DFT results

MACE-MPA-0 (machine-learned potential) run on orthorhombic Hf3Zr4Si (hafnium zirconium silicide) (space group Pmm2) finished: lowest ω_opt(Γ) (< 0 if imaginary) = 21.21 1/cm
rigid-ion Morse (force field) run on ZrTiO4 (space group Cmmm), -0.8% biaxial strain in the (100) plane finished: lowest ω_opt(Γ) (< 0 if imaginary) = 173.4 1/cm
PET-MAD-S 1.6 (machine-learned potential) run on TaSbO5 (space group Pmma) finished: lowest ω_opt(Γ) (< 0 if imaginary) = -67.82 1/cm
revPBE run on orthorhombic Al3SbAs2 (space group Imm2) finished: lowest ω_opt(Γ) (< 0 if imaginary) = 78.41 1/cm
PET-OMat-S (machine-learned potential) run on SbFeNi2O6 (space group R3) finished: lowest ω_opt(Γ) (< 0 if imaginary) = 156.3 1/cm
PET-MAD-S 1.6 (machine-learned potential) run on monoclinic GaY5N6 (gallium yttrium nitride) (space group Cm) finished: lowest ω_opt(Γ) (< 0 if imaginary) = 61.76 1/cm
MACE-MPA-0 (machine-learned potential) run on CdZnTe2 (space group P-4m2), -1% uniaxial strain along [100] finished: lowest ω_opt(Γ) (< 0 if imaginary) = 39.39 1/cm
PET-OMat-S (machine-learned potential) run on Co3NiAl4 (space group R3) finished: lowest ω_opt(Γ) (< 0 if imaginary) = 133.7 1/cm
SevenNet-l3i5 (machine-learned potential) run on hexagonal VWC2 (vanadium tungsten carbide) (space group P-6m2) finished: lowest ω_opt(Γ) (< 0 if imaginary) = 100.5 1/cm
SevenNet-l3i5 (machine-learned potential) run on Cr3Fe3Sn2 (space group Amm2) finished: lowest ω_opt(Γ) (< 0 if imaginary) = 47.74 1/cm
PBE+D3(BJ) run on Ti2SSe3 (space group P3m1) finished: lowest ω_opt(Γ) (< 0 if imaginary) = 38.03 1/cm
Stillinger-Weber (force field) run on monoclinic Cd2Zn3Se2Te3 (space group Cm) finished: lowest ω_opt(Γ) (< 0 if imaginary) = 63.05 1/cm
PBEsol run on orthorhombic Ti2SiGe (space group Pmmm) finished: lowest ω_opt(Γ) (< 0 if imaginary) = 90.92 1/cm
PET-OMAD-S (machine-learned potential) run on GaAlN2 (space group P3m1), -1.6% biaxial strain in the (0001) plane finished: lowest ω_opt(Γ) (< 0 if imaginary) = 170.2 1/cm
LDA run on rutile tin dioxide (space group P42/mnm), ε_biax = -1.6% in the (001) plane finished: lowest ω_opt(Γ) (< 0 if imaginary) = 77.72 1/cm
MACE-MPA-0 (machine-learned potential) run on cubic Mn-Rh-Cd compound MnRhCd2 (space group Fm-3m) finished: lowest ω_opt(Γ) (< 0 if imaginary) = 112.0 1/cm
SevenNet-0+D3(BJ) (machine-learned potential) run on orthorhombic Sb2CO5 (space group Imm2) finished: lowest ω_opt(Γ) (< 0 if imaginary) = -238.4 1/cm
PET-OMat-S (machine-learned potential) run on SnZn2PAs (space group P4mm) finished: lowest ω_opt(Γ) (< 0 if imaginary) = 32.41 1/cm
r2SCAN run on tetragonal YLuAl2O6 (yttrium lutetium aluminum oxide) (space group I-42m), at 15 gigapascals finished: lowest ω_opt(Γ) (< 0 if imaginary) = -178.0 1/cm
MACE-MPA-0 (machine-learned potential) run on Co3Cu3Sn2 (space group R3m) finished: lowest ω_opt(Γ) (< 0 if imaginary) = 63.06 1/cm
PBEsol run on cubic Rb-K-Au compound RbKAu2 (space group Fm-3m), at 4 gigapascals finished: lowest ω_opt(Γ) (< 0 if imaginary) = 46.89 1/cm
PET-OMat-S (machine-learned potential) run on rhombohedral CdSnSe2 (cadmium tin selenide) (space group R-3m), in the PbSnSe2 lattice finished: lowest ω_opt(Γ) (< 0 if imaginary) = -63.39 1/cm
SevenNet-0 (machine-learned potential) run on trigonal HgZnTe2 (mercury zinc telluride) (space group P3m1) finished: lowest ω_opt(Γ) (< 0 if imaginary) = 29.82 1/cm
MACE-MPA-0+D3(BJ) (machine-learned potential) run on rhombohedral LuIn2GaO6 (lutetium indium gallium oxide) (space group R3) finished: lowest ω_opt(Γ) (< 0 if imaginary) = 124.2 1/cm
SevenNet-0 (machine-learned potential) run on monoclinic Pt3Ni3GeSi5 (space group Pm) finished: lowest ω_opt(Γ) (< 0 if imaginary) = 36.12 1/cm
rVV10 run on rhombohedral GeSc2Se2Te2 (space group R3m) finished: lowest ω_opt(Γ) (< 0 if imaginary) = 31.00 1/cm
CHGNet 0.3.0 (machine-learned potential) run on tetragonal HZO (HfZrO4) (space group P-4m2) finished: lowest ω_opt(Γ) (< 0 if imaginary) = -47.69 1/cm
MACE-MPA-0 (machine-learned potential) run on orthorhombic TiRuO4 (titanium ruthenium oxide) (space group Pmn21) finished: lowest ω_opt(Γ) (< 0 if imaginary) = -121.5 1/cm
rSCAN run on cubic barium stannate (BaSnO3) (space group Pm-3m), in the SrSnO3 lattice finished: lowest ω_opt(Γ) (< 0 if imaginary) = 156.4 1/cm
PBEsol run on cubic BaMgFeH6 (barium magnesium iron hydride) (space group F-43m) (remark: doubtful) finished: lowest ω_opt(Γ) (< 0 if imaginary) = 79.16 1/cm
SevenNet-0+D3(BJ) (machine-learned potential) run on AsSbSe2Te (space group R3m) finished: lowest ω_opt(Γ) (< 0 if imaginary) = 39.39 1/cm
SevenNet-l3i5 (machine-learned potential) run on trigonal In2PSb (space group P3m1), under uniaxial strain of +1% in the [0001] direction finished: lowest ω_opt(Γ) (< 0 if imaginary) = 47.95 1/cm